Computed values

Q: What does DFT (r2SCAN) give for Li2CuAs in Cmcm?
A: The compression modulus is 43 GPa.

Q: What does DFT (r2SCAN) give for Sb substituting for Sn (5-fold site) in Sr2Rh4ZnSn3 in C222 (1 in 9)?
A: The length of lattice vector a is 6.300 Å, the b-axis lattice constant is 6.309 Å, the unit cell dimension c is 10.74 Å, the doped-site bond distance d$_{avg}$, averaged over the 5 nearest neighbours is 2.603 Å and the volume change per atom is -0.180 %.